Simulation summary

With r2SCAN+rVV10, we obtain for a cubic sodium fluoride (100)/trigonal hafnium disulfide (0001) junction an ideal work of separation (W_sep) of 0.24 J m⁻², a shortest interatomic distance across the interface of 3.00 Å and an interface dipole potential step ΔV of -0.47 eV.

With r2SCAN, we obtain for aluminum nitride (0001) with a hafnium diboride overlayer an interfacial energy of 2.53 J m⁻².